Formula  Space group  Case  Method  Remark  Result
(0001)-oriented α-Al2O3 with a hydroxylated surface (15.3 bridging OH sites/nm²)  -  ordered monolayer of the aminosilane C10H16F9NSi (O-H* + R-SiMe2(NMe2) → O-SiMe2R* + HNMe2, R = 1H,1H,2H,2H-perfluorohexyl), 2.04 molecules/nm², 2 per cell  rev-vdW-DF2  not checked against measurements  reaction energy per molecule (from the uncoated surface and the gas, negative if favourable) -0.72 eV; reaction energy per area (from the uncoated surface and the gas, negative if favourable) -1.5 eV/nm²
free-standing HfO2 slab (parent phase: tetragonal P42/nmc, orientation: (101), cation layers: 5)  -  hkl for a 3.6 × 3.6 × 5.2 Å cell, surface substitution of 1 × (2 N for 3 O) per 45 Å² cell per side  one-shot HSE06 on r²SCAN+rVV10 orbitals and geometries  not checked against measurements; the bare film is only metastable; it may have no barrier to the lower form; only metastable  energy change from the bare film (per 3 O replaced by 2 N, taking up NH3 and giving off H2O, negative if favorable) 4.588 eV; change in ionisation energy from the bare film (from the bulk band edge, mean of both faces) -0.49 eV
α-cristobalite SiO2(101) with 4.9 single silanols per nm²  -  band of the O-H stretch of OH bonded to Si (one mode per cell) at the reacting site before the step O-SiMe3* + SiH(NMe2)3 → O-SiH(NMe2)2* + SiMe3(NMe2) (earlier: SiMe3(NMe2) binds at O-H and loses NMe2 as HNMe2), 1.6 nm² cell  rev-vdW-DF2  such values missed their lab check in r2SCAN+rVV10  harmonic wavenumber 3653 cm-1
reaction CH3OH* → CH3O* + H* on Ru(0001) precovered with 1.3 DMBD per nm²  -  1.59 nm² cell, dmbd: 2,3-dimethylbutadiene  r²SCAN+rVV10//rev-vdW-DF2  the same calculation in rev-vdW-DF2 missed its lab check on clean surfaces' barriers; any barrier to entering the layer is left out  energy of the transition state relative to the gas-phase reactant -0.17 eV
B interstitial at the coincidence-lattice interface between tetragonal-phase MoSi2(110) and Ru(0001)  -  7:19 surface-cell matching with a 4.2° twist, ruthenium strained in plane by 1.6% and 1.3%, one interstitial solute per 1.24 nm² at its most stable site  r2SCAN  not checked against measurements; an idealized interface, with no sites tried inside the Ru  segregation energy from an interstitial site in bulk MoSi2 (negative if bound) -1.75 eV
amorphous In-Zn-O with In:Zn = 2:1  -  O atom (bonded to 3 In and 1 Zn; 2.74 Å from the defect) at interstitial H (charge +1; as a hydroxyl; nearest metals Zn at 2.4 Å, In at 2.5 Å, In at 2.6 Å, In at 2.7 Å and Zn at 2.8 Å)  LAK on r²SCAN geometries  such values missed their lab check; a learned potential made the glass  quadrupole coupling C_Q of ¹⁷O 3.22 MHz
MgO  -  Cd at the Mg position, charge +1, spin 1/2, about D2h symmetry, nucleus: O with 5 Mg at 2.09 to 2.15 Å and 1 Cd at 2.17 Å, 3.04 Å from the atom with the most spin, mean of 2 alike  r²SCAN on HSE06 geometries  -  quadrupole coupling eQVzz/h of ¹⁷O -3.80 MHz; net spin on the atom (in its Voronoi cell) 0.139 electrons
Al  Fm-3m  adsorbed atomic H on the (111) surface, unreconstructed, with the B step (close-packed, with a triangular microfacet), on the vicinal (332) surface with terraces 13.1 Å wide, one H per 8.5 Å of step, with H at the step, in an fcc hollow, bonded to 1 Al of the terrace and 2 Al of the step's edge  PBEsol  -  height above the unrelaxed step edge 0.93 Å; offset from the unrelaxed step edge towards the lower terrace -0.92 Å; shortest H-Al distance 1.91 Å